First-principles data

1. monoclinic zirconia (#14), Ge substitutional on Zr paired with a Ta substitutional on Zr (Ge(Zr)–Ta(Zr)), charge 0, spin 1/2, about C1 symmetry, nucleus: O with 3 Zr at 2.09 to 2.18 Å, 2.54 Å from the atom with the most spin: DD-PBE0 on HSE06 geometries (remark: this charge is never the stable one) ¹⁷O isotropic hyperfine coupling constant -36.7 MHz, anisotropic part b of the ¹⁷O hyperfine interaction (A∥ = a_iso + 2b) -5.53 MHz, quadrupolar coupling constant χ of oxygen-17 -1.20 MHz, local spin population from Voronoi analysis 0.047 electrons
2. monoclinic hafnium oxide, Si substitutional on Hf paired with a Sn substitutional on Hf (Si(Hf)–Sn(Hf)), charge +1, spin 1/2, about C1 symmetry, nucleus: O with 1 Si at 1.67 Å and 2 Hf at 2.21 to 2.76 Å, 2.14 Å from the atom with the most spin: PBEsol on HSE06 geometries ¹⁷O isotropic hyperfine coupling constant -45.6 MHz, anisotropic part b of the ¹⁷O hyperfine interaction (A∥ = a_iso + 2b) -54.1 MHz, quadrupolar coupling constant χ of oxygen-17 5.43 MHz, local spin population from Voronoi analysis 0.339 electrons
3. ordered Hf0.5Zr0.5O2 (#7), Al substitutional on Zr paired with a W substitutional on Hf (Al(Zr)–W(Hf)), polar orthorhombic phase, Hf and Zr in alternate (001) planes, charge +2, spin 1/2, about C1 symmetry, nucleus: O with 1 Al at 1.99 Å, 1 Zr at 2.06 Å and 1 Hf at 2.16 Å, 2.35 Å from the atom with the most spin: PBEsol on HSE06 geometries ¹⁷O isotropic hyperfine coupling constant -28.7 MHz, anisotropic part b of the ¹⁷O hyperfine interaction (A∥ = a_iso + 2b) -38.6 MHz, quadrupolar coupling constant χ of oxygen-17 -3.21 MHz, local spin population from Voronoi analysis 0.248 electrons
4. alpha-quartz silica, Mg substitutional on Si paired with an interstitial K atom (Mg(Si)–K(i)), charge 0, spin 1/2, about C1 symmetry, nucleus: O with 2 Si at 1.62 Å, 2.54 Å from the atom with the most spin: DD-PBE0 on HSE06 geometries (remark: HSE06, which gave the structure, may spread the hole too far) ¹⁷O isotropic hyperfine coupling constant -8.90 MHz, anisotropic part b of the ¹⁷O hyperfine interaction (A∥ = a_iso + 2b) -6.69 MHz, quadrupolar coupling constant χ of oxygen-17 -5.23 MHz, local spin population from Voronoi analysis 0.033 electrons
5. monoclinic gallium oxide, Li substitutional on Ga paired with a Si substitutional on Ga (Li(Ga)–Si(Ga)), charge +1, spin 1, on the Ga site with 4 O at a mean 1.84 Å and the Ga site with 4 O at a mean 1.84 Å, about C1 symmetry, nucleus: O with 3 Ga at 1.85 to 2.00 Å, 4.93 Å from the atom with the most spin: HSE06 ¹⁷O isotropic hyperfine coupling constant -16.1 MHz, anisotropic part b of the ¹⁷O hyperfine interaction (A∥ = a_iso + 2b) -11.2 MHz, quadrupolar coupling constant χ of oxygen-17 3.50 MHz, asymmetry of the EFG tensor 0.02, local spin population from Voronoi analysis 0.127 electrons, N_s↑ − N_s↓ in the atom's PAW sphere 0.005 electrons
6. α-Al2O3 (R-3c), Zn on Al's site next to a vacancy of Al, charge -1, spin 3/2, about C1 symmetry, nucleus: O with 3 Al at 1.87 to 1.94 Å, with the most spin: PBEsol on HSE06 geometries (remark: the ground state is unsure) ¹⁷O isotropic hyperfine coupling constant -8.76 MHz, anisotropic part b of the ¹⁷O hyperfine interaction (A∥ = a_iso + 2b) -29.4 MHz, quadrupolar coupling constant χ of oxygen-17 -8.25 MHz, local spin population from Voronoi analysis 0.574 electrons
7. MgO (Fm-3m), Ga on Mg's site next to Sc on Mg's site, charge +1, spin 1/2, about C2v symmetry, nucleus: O with 1 Ga at 2.02 Å and 5 Mg at 2.11 to 2.15 Å, 2.02 Å from the atom with the most spin, mean of 2 alike: r2SCAN on HSE06 geometries (remark: this charge is never the stable one; in a test radical the isotropic part was over 25% off the all-electron value) ¹⁷O isotropic hyperfine coupling constant -86.7 MHz, anisotropic part b of the ¹⁷O hyperfine interaction (A∥ = a_iso + 2b) -8.34 MHz
8. wurtzite ZnO (P63mc), Li on Zn's site next to S on O's site, charge 0, spin 1/2, about Cs symmetry, nucleus: O with 4 Zn at 1.95 to 1.99 Å, 3.29 Å from the atom with the most spin, mean of 2 alike: HSE06 (remark: this charge is never the stable one) ¹⁷O isotropic hyperfine coupling constant -2.70 MHz, anisotropic part b of the ¹⁷O hyperfine interaction (A∥ = a_iso + 2b) -4.15 MHz, quadrupolar coupling constant χ of oxygen-17 -0.81 MHz, asymmetry of the EFG tensor 0.36, local spin population from Voronoi analysis 0.022 electrons, N_s↑ − N_s↓ in the atom's PAW sphere 0.001 electrons
9. rutile TiO2 (P42/mnm), Pt on Ti's site, charge +1, spin 1/2, about C1 symmetry, nucleus: O with 3 Ti at 1.93 to 1.99 Å, 2.76 Å from the atom with the most spin, mean of 2 alike: DD-PBE0 on HSE06 geometries ¹⁷O isotropic hyperfine coupling constant -2.65 MHz, anisotropic part b of the ¹⁷O hyperfine interaction (A∥ = a_iso + 2b) -3.08 MHz, quadrupolar coupling constant χ of oxygen-17 1.61 MHz, local spin population from Voronoi analysis 0.017 electrons
10. hexagonal lanthanum oxide (#164), Hf substitutional on La paired with a Hf substitutional on La (Hf(La)–Hf(La)), charge -1, spin 1/2, about C1 symmetry, nucleus: O with 4 La at 2.31 to 2.57 Å, part of the defect, 5.09 Å from the atom with the most spin: HSE06 (remark: this charge is never the stable one; the cell is far too small for this state) ¹⁷O isotropic hyperfine coupling constant -2.54 MHz, anisotropic part b of the ¹⁷O hyperfine interaction (A∥ = a_iso + 2b) -0.17 MHz, quadrupolar coupling constant χ of oxygen-17 -1.08 MHz, asymmetry of the EFG tensor 0.16, local spin population from Voronoi analysis 0.003 electrons